First-principles data

Calculations on the (110) face of Zr2Ni2In [Cmmm] (11.3 Å film) with LDA yield an electronic density of states near the Fermi level (within about 0.2 eV) of 0.872 states/eV per atom.

With r²SCAN, we obtain for ordered Sc2Hf2.5Zr0.5Co2 [P1] a density ρ of 8.667 g cm⁻³, a mean distance to the closest neighbouring atom of 2.572 Å, an a-axis length of 5.764 Å, a unit cell dimension b of 6.577 Å, a c of 7.857 Å and an average nearest-neighbor distance around Zr (CN = 3) of 2.598 Å.

With SOGGA, we obtain for Heusler MnRh2Si a magnetization M of 1.14 Bohr magnetons per atom.

With HSE, we obtain for the (11-20) face of Co2BiO6 [P-31m] (9.7 Å film) (remark: doubtful: it includes the strain energy of another functional's geometry) a specific surface energy of 0.90 J/m^2.